Computed values

r²SCAN+rVV10 predicts that ZrO2:Ag (6.25 cat%) in the monoclinic P21/c phase with compensating V_O on 4.69% of sites (σ = 0, single SQS configuration, Zr30Ag2O61) (remark: not checked against measurements) has a calculated VBM–CBM gap (counting any defect levels) of 2.65 eV.

LDA gives tetragonal (P42/nmc) Hf0.5Zr0.5O2 with Al on 6.25% of the cation sites and compensating vacancies on 1.56% of the O sites (clamped to the polar phase's (001) plane at -2% biaxial strain, in its own lowest orientation, one quasi-random Hf15Zr15Al2O63 cell) (remark: not checked against measurements) a calculated VBM–CBM gap (counting any defect levels) of 4.03 eV.